Q: What does HSEsol give for Zr3Al (space group Pm-3m)?
A: The bulk modulus is 109 GPa.

Q: What does HSE06 hybrid DFT give for rock salt EuSe?
A: The computed E<sub>g</sub>^dir is 1.26 eV.